First-principles data

compound	symmetry	case	method	remark	result
CdAg5Al10	#44	intermediate defect pair	HSE06	doubtful: it includes the strain energy of another functional's geometry	E(pair) − E(isolated defects) -0.052 eV
Cd6SSe2Te3	C222	neutral Cd vacancy (next to 2 Se and 2 Te), 24-atom cell	HSE06	-	calculated largest gap near E_F 1.483 eV; calculated highest occupied to lowest unoccupied eigenvalue gap 1.483 eV
Ta7In	#65	Hg-for-In substitution, 25% Hg-doped	r2SCAN	-	DOS near E_F (about ±0.4 eV) 0.791 states/eV per atom
YAgSe2	#113	(001)-oriented surface, t_film = 4.3 Å	rSCAN	-	electron affinity 3.52 eV
BaMgPtGe2	#119	(100)-oriented surface, t_film = 8.8 Å	HSE03	-	DOS near E_F (about ±0.2 eV) 0.420 states/eV per atom
Mo2S2SeTe	#6	2D form, 4-layer slab	LDA	doubtful	VBM depth below vacuum 4.12 eV
Mg4SnGeO8	Cm	-	r2SCAN	-	electron effective mass 0.34 m_e
La2CoPd3Ge4	#99	Ca-for-La substitution (18-fold site), 1 of 8 replaced	r2SCAN	-	DOS near E_F (about ±0.4 eV) 0.620 states/eV per atom